Simulation summary

DFT (PBEsol) run on AuCrO2 (R-3m, #166), at 10 gigapascals finished: volume = 11.2 Å³ per atom
BLYP run on WHfO4 (Cmmm, #65), under biaxial strain of -1.5% in the (001) plane finished: volume = 12.3 Å³ per atom